## RhSi (Pnma), Ni on Si's site
DFT-PBEsol results
remark: it's magnetic in only some functionals
local magnetic moment of the Ni defect atom, positive when parallel to the cell's total moment: 0.00 μ_B